DFT results

| Crystal | Symmetry | System | Method | Shortest B–N bond length, q = +6 [Å] | B displacement from the ideal lattice site, charge state +6 [Å] | Shortest B–N bond length, q = +5 [Å] | B displacement from the ideal lattice site, charge state +5 [Å] | B displacement from the ideal lattice site, charge state +4 [Å] |
|---|---|---|---|---|---|---|---|---|
| ScAl7N8 | Cm | B on N's site, an ordered alloy, on the 2a site with 4 Al neighbours at a mean 1.94 Å | HSE06 | 1.45 | 2.30 | 1.46 | 2.27 | 2.21 |